amorphous InGaZnO4 with a low mass density of 5.24 g cm⁻³, In atom (bonded to 5 O; 3.32 Å from the defect) at an O vacancy (charge 0; the missing O was bonded to 2 Ga and 1 Zn; nearest metals Ga at 1.4 Å, Ga at 1.6 Å, Zn at 2.2 Å, Ga at 3.3 Å and In at 3.3 Å) | LAK on r2SCAN geometries (remark: such values missed their lab check, which had only other elements; a learned potential made the glass) | QCC C_Q for In-115: 251 MHz